Calculated properties

short-circuited TiN(111)/Al₀.₆₇Sc₀.₃₃N(0001)/TiN(111) capacitor with a wurtzite film and Ti-terminated electrodes, 8 cation planes thick, ordered alloy with zigzag chains of the rarer cation, rock-salt TiN strained to fit the film, single domain, with 1/3 O added for each outermost cation at its top interface, polarized toward the top interface by PBEsol on r²SCAN+rVV10 geometries (remark: not checked against measurements; the electrode is strained by up to 5.6%; includes any change in the interface's reconstruction) → energy relative to the stoichiometric interface (O₂ reference at 0 K, uncorrected) -4.86 eV per O added
a shorted capacitor of polar (Pca21) Hf0.5Zr0.5O2 (111) between Ir(111) electrodes, 6 cation planes thick, ordered alloy, fcc Ir strained to fit the film, abrupt single-domain model, polarization counted from cubic fluorite, with 1 O added for each outermost cation at its top interface, polarized away from the top interface by PBEsol on r²SCAN+rVV10 geometries (remark: not checked against measurements; includes any change in the interface's reconstruction) → energy relative to the stoichiometric interface (O₂ reference at 0 K, uncorrected) -1.01 eV per O added
a shorted capacitor of polar (Pca21) HfO2 (111) between Ru(0001) electrodes, 6 cation planes thick, hcp Ru strained to fit the film, abrupt single-domain model, polarization counted from cubic fluorite, with 1/2 O added for each outermost cation at its top interface, polarized toward the top interface by LDA on r²SCAN+rVV10 geometries (remark: not checked against measurements; includes any change in the interface's reconstruction) → energy relative to the stoichiometric interface (O₂ reference at 0 K, uncorrected) -3.51 eV per O added